Simulation summary

ωB97M-V/SMD//B3LYP-D4 gives the second intermediate in the aqueous cleavage of the Si-O bond of Si(OSiH3)3-OH (a cluster model of SiO2) by HF with H3O⁺ (3 further explicit waters, etchant at 1 mol/L, its parts already together, associative path; at this point: adduct) a Wiberg bond order between the central Si and the leaving O of 0.42, an IAO partial charge of the central Si of 1.91 e, a charge of the departing O atom in the intrinsic atomic orbital basis of -0.70 e and a WBI of the newly formed Si–F bond of 0.48.
ωB97M-V/SMD//B3LYP-D4 predicts that the first intermediate in the aqueous cleavage of the Si-O bond of Si(OSiH3)(OH)2-OSiH3 (a cluster model of SiO2) by water (helped by HF) (3 further explicit waters, etchant at 1 mol/L, associative path; at this point: adduct) has a Wiberg bond order between the central Si and the leaving O of 0.59, an IAO partial charge of the central Si of 1.88 e and a charge of the departing O atom in the intrinsic atomic orbital basis of -1.03 e.
ωB97M-V/SMD//B3LYP-D4 gives the first intermediate in the aqueous cleavage of the Si-O bond of Si(OH)3-OTi(OH)3 (a cluster model of a silicate of Ti) by HF with H3O⁺ (3 further explicit waters, etchant at 1 mol/L, its parts already together, associative path; at this point: adduct) a Wiberg bond order between the central Si and the leaving O of 0.53, an IAO partial charge of the central Si of 1.92 e, a charge of the departing O atom in the intrinsic atomic orbital basis of -0.74 e and a WBI of the newly formed Si–F bond of 0.49.
ωB97M-V/SMD//B3LYP-D4 predicts that the reaction intermediate for Si–O bond cleavage by F⁻ in Si(OH)₃-OSiH₃ (SiO₂ cluster model) in aqueous solution (6 further explicit waters, etchant at 1 mol/L, associative path; at this point: adduct) has a Wiberg bond order between the central Si and the leaving O of 0.51, an IAO partial charge of the central Si of 1.90 e, a charge of the departing O atom in the intrinsic atomic orbital basis of -1.02 e and a WBI of the newly formed Si–F bond of 0.48.
ωB97M-V/SMD//B3LYP-D4 predicts that intermediate 2 of the aqueous SiF₃-OSi(OH)₃ + H₃PO₄ reaction (Si-O bond breaking, cluster model of SiO₂) (3 further explicit waters, etchant at 1 mol/L, associative path; at this point: adduct) has a Wiberg bond order between the central Si and the leaving O of 0.57, an IAO partial charge of the central Si of 1.96 e and a charge of the departing O atom in the intrinsic atomic orbital basis of -1.03 e.
ωB97M-V/SMD//B3LYP-D4 predicts that the second transition state in the aqueous cleavage of the Si-O bond of Si(OSiH3)2F-OSiH3 (a cluster model of SiO2) by H3PO4 with H3O⁺ (3 further explicit waters, etchant at 1 mol/L, its parts already together, associative path; at this point: H transfer) has a Wiberg bond order between the central Si and the leaving O of 0.43, an IAO partial charge of the central Si of 1.93 e and a charge of the departing O atom in the intrinsic atomic orbital basis of -0.88 e.
ωB97M-V/SMD//B3LYP-D4 predicts that the intermediate in the aqueous cleavage of the Si-O bond of Si(OH)2F-OH by F⁻ (3 further explicit waters, etchant at 1 mol/L, associative path; at this point: adduct) has a Wiberg bond order between the central Si and the leaving O of 0.67, an IAO partial charge of the central Si of 1.95 e and a charge of the departing O atom in the intrinsic atomic orbital basis of -0.89 e.
ωB97M-V/SMD//B3LYP-D4 predicts that the third transition state in the aqueous cleavage of the Si-O bond of SiF3-OSiH3 (a cluster model of SiO2) by water (helped by NH3) (3 further explicit waters, etchant at 1 mol/L, associative path; at this point: Si-O forms) has a Wiberg bond order between the central Si and the leaving O of 0.62, an IAO partial charge of the central Si of 1.97 e, a charge of the departing O atom in the intrinsic atomic orbital basis of -1.01 e and a bond order (Wiberg) of the nascent Si–O bond of 0.11.
ωB97M-V/SMD//B3LYP-D4 predicts that the second transition state in the aqueous cleavage of the Si-O bond of SiF-O at a corner of the cage Si4O6, whose other corners bear H (a cluster model of SiO2) by acid hydrolysis with H3O⁺ (3 further explicit waters, etchant at 1 mol/L, associative path; at this point: Si-O forms and H transfer) has a Wiberg bond order between the central Si and the leaving O of 0.59, an IAO partial charge of the central Si of 1.93 e, a charge of the departing O atom in the intrinsic atomic orbital basis of -1.00 e and a bond order (Wiberg) of the nascent Si–O bond of 0.04.
ωB97M-V/SMD//B3LYP-D4 predicts that the first intermediate in the aqueous cleavage of the Si-O bond of SiF3-OSiH3 (a cluster model of SiO2) by F⁻ (3 further explicit waters, etchant at 1 mol/L, associative path; at this point: adduct) has a Wiberg bond order between the central Si and the leaving O of 0.67, an IAO partial charge of the central Si of 2.05 e and a charge of the departing O atom in the intrinsic atomic orbital basis of -1.01 e.
ωB97M-V/SMD//B3LYP-D4 gives the transition state in the aqueous cleavage of the Si-O bond of Si(OSiH3)2(CH3)-OSiH3 (a cluster model of a low-k organosilicate) by two HF (3 further explicit waters, etchant at 1 mol/L, its parts already together, direct path with no adduct; at this point: Si-F forms, Si-O breaks and 5 H transfers) a Wiberg bond order between the central Si and the leaving O of 0.49, an IAO partial charge of the central Si of 1.78 e, a charge of the departing O atom in the intrinsic atomic orbital basis of -0.99 e and a bond order (Wiberg) of the nascent Si–F bond of 0.39.
ωB97M-V/SMD//B3LYP-D4 predicts that the first transition state in the aqueous cleavage of the Si-O bond of Si(OH)2F-OSiH3 (a cluster model of SiO2) by water (helped by ethylenediamine) (3 further explicit waters, etchant at 1 mol/L, associative path; at this point: Si-O forms and 2 H transfers) has a Wiberg bond order between the central Si and the leaving O of 0.67, an IAO partial charge of the central Si of 1.91 e, a charge of the departing O atom in the intrinsic atomic orbital basis of -1.02 e and a bond order (Wiberg) of the nascent Si–O bond of 0.32.
ωB97M-V/SMD//B3LYP-D4 predicts that the intermediate in the aqueous cleavage of the Si-O bond of Si(OH)3-OSO2OH (a cluster model of SiO2 in sulfuric acid) by water (3 further explicit waters, in pure water, associative path; at this point: adduct) has a Wiberg bond order between the central Si and the leaving O of 0.55, an IAO partial charge of the central Si of 1.89 e and a charge of the departing O atom in the intrinsic atomic orbital basis of -0.95 e.
ωB97M-V/SMD//B3LYP-D4 predicts that the first transition state in the aqueous cleavage of the Si-O bond of Si(OH)3-OZr(OH)3 (a cluster model of a silicate of Zr) by HF (3 further explicit waters, etchant at 1 mol/L, associative path; at this point: Si-F forms and H transfer) has a Wiberg bond order between the central Si and the leaving O of 0.61, an IAO partial charge of the central Si of 1.92 e, a charge of the departing O atom in the intrinsic atomic orbital basis of -0.84 e and a bond order (Wiberg) of the nascent Si–F bond of 0.20.
ωB97M-V/SMD//B3LYP-D4 predicts that the second intermediate in the aqueous cleavage of the Si-O bond of Si(CH3)2(OH)-OSi(OH)3 (a cluster model of a low-k organosilicate) by water (3 further explicit waters, in pure water, associative path; at this point: adduct) has a Wiberg bond order between the central Si and the leaving O of 0.50, an IAO partial charge of the central Si of 1.68 e and a charge of the departing O atom in the intrinsic atomic orbital basis of -1.04 e.
ωB97M-V/SMD//B3LYP-D4 predicts that transition state 1 of the Si(OH)₃-OSiH₃ + HF₂⁻ reaction in water (Si–O scission, cluster model of SiO₂) (no further explicit waters, etchant at 1 mol/L, associative path; at this point: Si-F forms) has a Wiberg bond order between the central Si and the leaving O of 0.64, an IAO partial charge of the central Si of 1.91 e, a charge of the departing O atom in the intrinsic atomic orbital basis of -1.04 e and a bond order (Wiberg) of the nascent Si–F bond of 0.21.
ωB97M-V/SMD//B3LYP-D4 predicts that the intermediate in the aqueous cleavage of the Si-O bond of Si(OH)2-O in the ring Si(OH)2O(Si(OH)2O)2 (a cluster model of strained SiO2) by H3PO4 (3 further explicit waters, etchant at 1 mol/L, associative path; at this point: adduct) has a Wiberg bond order between the central Si and the leaving O of 0.66, an IAO partial charge of the central Si of 1.90 e and a charge of the departing O atom in the intrinsic atomic orbital basis of -1.03 e.
ωB97M-V/SMD//B3LYP-D4 predicts that the first transition state in the aqueous cleavage of the Si-O bond of Si(OH)3-OAl(OH)2(H2O) (a cluster model of a silicate of Al) by OH⁻ (3 further explicit waters, etchant at 1 mol/L, associative path; at this point: Si-O forms and 2 H transfers) has a Wiberg bond order between the central Si and the leaving O of 0.64, an IAO partial charge of the central Si of 1.85 e, a charge of the departing O atom in the intrinsic atomic orbital basis of -1.01 e and a bond order (Wiberg) of the nascent Si–O bond of 0.49.
ωB97M-V/SMD//B3LYP-D4 predicts that the third transition state in the aqueous cleavage of the Si-O bond of Si(OH)3-OZr(OH)3 (a cluster model of a silicate of Zr) by water (helped by H3PO4) (3 further explicit waters, etchant at 1 mol/L, associative path; at this point: Si-O breaks) has a Wiberg bond order between the central Si and the leaving O of 0.25, an IAO partial charge of the central Si of 1.90 e and a charge of the departing O atom in the intrinsic atomic orbital basis of -0.85 e.
ωB97M-V/SMD//B3LYP-D4 gives the second transition state in the aqueous cleavage of the Si-O bond of Si(OH)3-OTi(OH)3 (a cluster model of a silicate of Ti) by OH⁻ (3 further explicit waters, etchant at 1 mol/L, associative path; at this point: Si-O breaks) a Wiberg bond order between the central Si and the leaving O of 0.29, an IAO partial charge of the central Si of 1.87 e and a charge of the departing O atom in the intrinsic atomic orbital basis of -0.78 e.
ωB97M-V/SMD//B3LYP-D4 predicts that the second intermediate in the aqueous cleavage of the Si-O bond of Si(OH)F2-OSiH3 (a cluster model of SiO2) by HF with acetic acid (3 further explicit waters, etchant at 1 mol/L, its parts already together, associative path; at this point: adduct) has a Wiberg bond order between the central Si and the leaving O of 0.40, an IAO partial charge of the central Si of 2.02 e and a charge of the departing O atom in the intrinsic atomic orbital basis of -0.86 e.
ωB97M-V/SMD//B3LYP-D4 gives the third transition state in the aqueous cleavage of the Si-O bond of Si(OSiH3)2(OH)-OSiH3 (a cluster model of SiO2) by acetic acid (3 further explicit waters, etchant at 1 mol/L, associative path; at this point: Si-O breaks) a Wiberg bond order between the central Si and the leaving O of 0.17, an IAO partial charge of the central Si of 1.91 e and a charge of the departing O atom in the intrinsic atomic orbital basis of -0.87 e.
ωB97M-V/SMD//B3LYP-D4 gives the intermediate in the aqueous cleavage of the Si-O bond of Si(CH3)(OH)2-OSiH3 (a cluster model of a low-k organosilicate) by HCl (3 further explicit waters, etchant at 1 mol/L, its parts already together, associative path; at this point: adduct) a Wiberg bond order between the central Si and the leaving O of 0.36, an IAO partial charge of the central Si of 1.67 e, a charge of the departing O atom in the intrinsic atomic orbital basis of -0.85 e and a WBI of the newly formed Si–Cl bond of 0.56.
ωB97M-V/SMD//B3LYP-D4 predicts that transition state 2 of the Si(OSiH₃)F₂-OSiH₃ + HF₂⁻ reaction in aqueous solution (Si–O scission, cluster model of SiO₂) (3 further explicit waters, etchant at 1 mol/L, associative path; at this point: Si-F forms and 3 H transfers) has a Wiberg bond order between the central Si and the leaving O of 0.62, an IAO partial charge of the central Si of 1.95 e, a charge of the departing O atom in the intrinsic atomic orbital basis of -1.03 e and a bond order (Wiberg) of the nascent Si–F bond of 0.21.